DFT results

According to DFT (PBEsol), Y5ScWO12 (P1) (remark: doubtful) has a m$_{e}$* of 3.59 m_0.